First-principles data

The etch step (*Ge)2(*GeH)GeF + H2O(g) → (*Ge)2GeF(OH) + *GeH2 (H2O breaking the Ge-Ge dimer bond) on H/Ge(100)-(2×1) with H-Ge-Ge-H dimers (1.28 nm² cell) was studied in HSE06-D3(BJ)//r2SCAN+rVV10 (remark: r2SCAN+rVV10 missed its lab check on barriers), where its activation barrier (from the adsorbed state) equals 1.11 eV, its transition-state energy (relative to the separated reactants) equals 0.78 eV and its reverse barrier equals 0.96 eV.
The ligand transfer F* + HCl → Cl* + HF, which hands Cl to a top In atom (originally bonded to 3 O and 3 F) on bixbyite-structure In2O3(111) fluorinated to 3.4 F per nm² (1.78 nm² cell) was studied in ωB97M-V//r2SCAN+rVV10 (remark: r2SCAN+rVV10 missed its lab check on barriers; a barrierless path may exist), where its activation barrier (from the adsorbed state) equals 0.40 eV, its transition-state energy (relative to the separated reactants) equals 0.20 eV, its reverse barrier (from the adsorbed products) equals 1.63 eV and its overall barrier (largest rise from any state to a later one, desorption included) equals 1.00 eV.
The reaction RuO4 → RuO4 (which only trades O with the surface, and is left with no bond to it) on model native oxide of W: a-WO3, 4.1 OH nm⁻² (1.46 nm² cell) was studied in rev-vdW-DF2//r2SCAN+rVV10 (remark: r2SCAN+rVV10 missed its lab check on barriers; one patch of a glass that a learned potential made; the saddle covers only part of the step; the saddle may be that of another motion), where its activation barrier (from the adsorbed state) equals 1.11 eV and its transition-state energy (relative to the separated reactants) equals 0.62 eV.
The reaction AlMe3 → AlMe2* + Me* (dissociative adsorption) on Ru(0001), with a quarter layer of O in hcp hollows (2×2) (1.01 nm² cell) was studied in RPBE//r2SCAN+rVV10 (remark: r2SCAN+rVV10 missed its lab check on barriers; a barrierless path may exist; a higher saddle may lie on the way; the saddle covers only a later part of the step), where its activation barrier (from the start of the path) equals 0.01 eV, its transition-state energy (relative to the separated reactants) equals 0.11 eV, its reverse barrier equals 0.50 eV and its overall barrier (largest rise from any state to a later one) equals 0.11 eV.
The reaction [C5H7O2]* + Hf(NMe2)4 → NMe2* + [C5H7O2]Hf(NMe2)3* (Hf(NMe2)4 = tetrakis(dimethylamido)hafnium) at a full inhibitor layer of acetylacetone (enol) (bound by Hacac → C5H7O2* + ½ H2; 2.7 per nm²) on clean Cu(111) surface (1.48 nm² cell) was studied in rev-vdW-DF2//r2SCAN+rVV10 (remark: not checked against measurements; an unconfirmed saddle; includes a rearrangement of the surface), where its activation barrier (from the adsorbed state) equals 0.81 eV.
Within rev-vdW-DF2//r2SCAN+rVV10, the reaction Te (adatom) + Si (top layer) → Te (top layer) + Si (adatom) (an adatom's exchange into the top layer) on clean Si(001)-2×1 with −3.0% in-plane biaxial strain (2.22 nm² cell) (remark: not checked against measurements) is found to have an activation barrier of 1.52 eV and a reverse barrier of 0.72 eV.
Within HSE06-D3(BJ)//r2SCAN+rVV10, the reaction N-H* + Hf(NMe2)4 → N-Hf(NMe2)3* + HNMe2 (Hf(NMe2)4 = tetrakis(dimethylamido)hafnium) on amorphous Si3N4 with 4.3 × 10¹⁴ F/cm² and 4.3 × 10¹⁴ NH/cm² (1.16 nm² cell) (remark: r2SCAN+rVV10 missed its lab check on barriers; crowded by its periodic images; its edge-sharing tetrahedra may be unusually reactive; one patch of a glass that a learned potential made; the slab has a lower form) is found to have an activation barrier (from the adsorbed state) of 0.58 eV and a transition-state energy (relative to the separated reactants) of -0.92 eV.
Within HSE06-D3(BJ)//r2SCAN+rVV10 with a CCSD(T) cluster correction, the etch step (*O)3Si(SH) + H2O(g) → (*O)3Si(OH) + H2S(g) (H2O replacing SH) on α-cristobalite SiO2 cut along the (101) plane and hydroxylated to 4.9 Q³ Si–OH groups per nm² (1.63 nm² cell) (remark: r2SCAN+rVV10 missed its lab check on barriers; a higher saddle may lie on the way) is found to have an activation barrier (from the adsorbed state) of 1.55 eV, a transition-state energy (relative to the separated reactants) of 0.82 eV and a reverse barrier (from the adsorbed products) of 1.68 eV.
Within HSE06-D3(BJ)//r2SCAN+rVV10, the reaction O-H* + SiMe3(NMe2) → O-SiMe3* + HNMe2 (SiMe3(NMe2) = (dimethylamino)trimethylsilane) on OH/H-terminated Si(100)-(2×1) (one of each per dimer, all OH on the same side of the dimer row) (1.18 nm² cell) (remark: r2SCAN+rVV10 missed its lab check on barriers) is found to have an activation barrier (from the adsorbed state) of 0.60 eV and a transition-state energy (relative to the separated reactants) of -0.25 eV.
The etch step (*NH)2(*O)SiF + HF(g) + NH3(g) → (*NH)(*O)SiF2 + *NH2 + NH3(g) (HF breaking the Si-N back bond, with NH3 as the proton's relay) on amorphous Si2N2O with 1.7 NH2, 3.4 OH and 3.4 NH per nm² (at the Si that starts bonded to F at 1.59, O at 1.64, N at 1.69 and N at 1.71 Å, whose 1.71 Å bond breaks, 1.18 nm² cell) was studied in r2SCAN+rVV10 (remark: this method missed its lab check on barriers; its edge-sharing tetrahedra may be unusually reactive; one patch of a glass that a learned potential made; one site of one small amorphous model; the surface is metastable, as it has a lower form), where its activation barrier (from the adsorbed state) equals 0.36 eV, its transition-state energy (relative to the separated reactants) equals -0.95 eV, its reverse barrier (from the adsorbed products) equals 0.82 eV and its overall barrier (largest rise from any state to a later one, desorption included) equals 0.40 eV.
Within rev-vdW-DF2//r2SCAN+rVV10, the reaction H* + H* → H2(g) (recombinative desorption) at neighbouring atoms of two dimers in one row (Ge-H and Ge-H) on H-covered Si(001)-2×1, with its top layer of Ge (2.36 nm² cell) (remark: r2SCAN+rVV10 missed its lab check on barriers) is found to have an activation barrier of 1.36 eV and an overall barrier (largest rise from any state to a later one, desorption included) of 1.53 eV.
The reaction [C4H7O]* + Mo(cht)(CO)3 → [C4H7O]Mo(cht)(CO)2* + CO (Mo(cht)(CO)3 = tricarbonyl(cycloheptatriene)molybdenum) at a full inhibitor layer of butanal (bound by butanal → C4H7O* + ½ H2; 5.6 per nm²) on pristine TiN(100) (1.78 nm² cell) was studied in rev-vdW-DF2//r2SCAN+rVV10 (remark: not checked against measurements; a spectator ligand has slipped on or left its metal; its electronic state is in doubt), where its activation barrier (from the adsorbed state) equals 3.33 eV.
Within rev-vdW-DF2//r2SCAN+rVV10, the reaction HfCl4 → HfCl3* + Cl* (dissociative adsorption) on W(110) clean surface (1.13 nm² cell) (remark: r2SCAN+rVV10 missed its lab check on barriers; a lower path may exist) is found to have an activation barrier (from the adsorbed state) of 0.10 eV, a transition-state energy (relative to the separated reactants) of -2.65 eV, a reverse barrier of -0.02 eV and an overall barrier (largest rise from any state to a later one) of 0.13 eV.
The reaction Hf(OtBu)4 → C16H35HfO4* + H* (by C-H scission; Hf(OtBu)4 = tetrakis(tert-butoxo)hafnium) on clean Mo(110) surface (1.54 nm² cell) was studied in optB88-vdW//r2SCAN+rVV10 (remark: r2SCAN+rVV10 missed its lab check on barriers), where its activation barrier (from the adsorbed state) equals 0.74 eV and its transition-state energy (relative to the separated reactants) equals -2.08 eV.
The reaction Hf-O + NH3 → Hf-NH2 + H-O of one molecule with one Hf-O bond in HfO2 with an amorphous structure (at one 2.2 Å bond picked as typical, with the attacked Hf bonded to 6 O, and the leaving O to 4 Hf at angles of 99°, 102° and 105° to the bond) was studied in PBE0-D3(BJ) on r2SCAN+rVV10 geometries (remark: barely checked against measurements; a learned potential made the glass; other bonds change too; probably about 0.2 eV too low, to judge by coupled cluster on molecules; the search is unsure in glasses with a metal; includes the molecule's move from another atom, where it may react more easily; the attacked bond doesn't fully break), where its activation barrier (from the molecule's lowest state beside the bond) equals 3.24 eV.
The reaction CH3* + H* → CH2* + H2(g) (elimination from an adsorbed fragment; the group's H leaves with the other site's H, and its C atom bonds to that site) at an atom of a step's edge and the lower terrace's nearest (Si-CH3 and C-H) on bilayer-stepped 4H-SiC(000-1), otherwise H-saturated (2.62 nm² cell) was studied in r2SCAN+rVV10 (remark: not checked against measurements), where its activation barrier equals 4.39 eV and its reverse barrier (from the adsorbed products) equals 1.80 eV.
Within RPBE//r2SCAN+rVV10, the reaction PH3(g) + CH3* → PH2* + CH4(g) (exchange with a surface group; the molecule's H atom bonds to the surface group's C atom, and the rest of the molecule stays on the surface) at a surface Al atom on otherwise bare AlAs(110) (a neighbouring As bears H, 1.36 nm² cell) (remark: not checked against measurements) is found to have an activation barrier (from the adsorbed state) of 1.16 eV, a transition-state energy (relative to the separated reactants) of 0.68 eV and a reverse barrier (from the adsorbed products) of 1.04 eV.
Within HSE06-D3(BJ)//r2SCAN+rVV10, the reaction O-H* + (O)2Zr(C5H5)(NMe2)* → (O)3Zr(C5H5)* + HNMe2 (later ligand exchange; following O-H* + ZrCp(NMe2)3 → O-Zr(C5H5)(NMe2)2* + HNMe2 and then O-H* + O-Zr(C5H5)(NMe2)2* → (O)2Zr(C5H5)(NMe2)* + HNMe2; the grafted Zr is bonded to three O of the surface) on monoclinic ZrO2(-111) ALD starting surface with 4.5 bridging hydroxyls (OH) per nm² (1.33 nm² cell) (remark: r2SCAN+rVV10 missed its lab check on barriers) is found to have an activation barrier of 1.12 eV, a reverse barrier (from the adsorbed products) of 0.74 eV and an overall barrier (largest rise from any state to a later one, desorption included) of 1.45 eV.
Within rev-vdW-DF2//r2SCAN+rVV10, the reaction Ru(PhEt)(Et-chd) → C16H21Ru* + H* (by C-H scission; Ru(PhEt)(Et-chd) = (1-ethyl-1,4-cyclohexadiene)(ethylbenzene)ruthenium) on Cu2O(100) with 5.6 bridging OH per 100 Å² (model for the native oxide on copper) (1.43 nm² cell) (remark: r2SCAN+rVV10 missed its lab check on barriers; a lower path may exist; crowded by its periodic images) is found to have an activation barrier (from the adsorbed state) of 1.57 eV and a transition-state energy (relative to the separated reactants) of 0.67 eV.
The reaction O-H* + MoCl5 → O-MoCl4* + HCl at a full inhibitor layer of pyrrole (bound by pyrrole + OH* → C4H4N* + H2O; 2.7 per nm²), less one molecule per cell, on a-Al2O3 with an OH site density of 7.2 sites/nm² (1.11 nm² cell) was studied in HSE06-D3(BJ)//r2SCAN+rVV10 (remark: not checked against measurements; an unconfirmed saddle; its electronic state is in doubt; one patch of a glass that a learned potential made; the slab has a lower form), where its activation barrier (from the adsorbed state) equals 0.75 eV.
Within optB88-vdW//r2SCAN+rVV10, the reaction aniline → NHPh* + H* (by N-H scission) on hydroxylated (0001) face of hexagonal wurtzite ZnO with OH in bridging positions at 5.6 groups per nm² (1.08 nm² cell) (remark: r2SCAN+rVV10 missed its lab check on barriers; includes a rearrangement of the surface; the polar slab has an unscreened field) is found to have an activation barrier (from the adsorbed state) of 0.39 eV.
Within r2SCAN+rVV10, the reaction butanal → C4H7O* + H* (as an enolate) on amorphous TiO2 with 4.1 OH per nm² (1.46 nm² cell) (remark: this method missed its lab check on barriers; one patch of a glass that a learned potential made) is found to have an activation barrier (from the adsorbed state) of 1.06 eV and a transition-state energy (relative to the separated reactants) of -0.17 eV.
The reaction NH3(g) + CH3* → NH2* + CH4(g) (exchange with a surface group; the molecule's H atom bonds to the surface group's C atom, and the rest of the molecule stays on the surface) at a surface Ga atom on otherwise H-capped GaN(0001) (in-plane strain ε = +1.5%) (H on three top atoms in four, a neighbouring Ga bears H, 1.08 nm² cell) was studied in ωB97M-V//r2SCAN+rVV10 (remark: not checked against measurements), where its activation barrier (from the adsorbed state) equals 1.68 eV, its transition-state energy (relative to the separated reactants) equals -0.27 eV and its reverse barrier (from the adsorbed products) equals 0.40 eV.
Within rev-vdW-DF2 on r2SCAN+rVV10 geometries, the reaction Si-CH3 + H2O → Si-OH + CH4 of one molecule with one Si-CH3 bond in porous carbon-doped oxide (SiCOH) with a methyl-to-silicon ratio of 2:3 (Si27C18O45H54 supercell) (at one 1.84 Å bond picked for a low transition state, with the attacked Si bonded to 3 O and 1 C, and the leaving C to 3 H and 1 Si at angles of 110°, 111° and 111° to the bond) (remark: barely checked against measurements; the glass is a bond-switching model; probably about 0.2 eV too low, to judge by coupled cluster on molecules) is found to have an activation barrier (from the molecule's lowest state beside the bond) of 1.83 eV.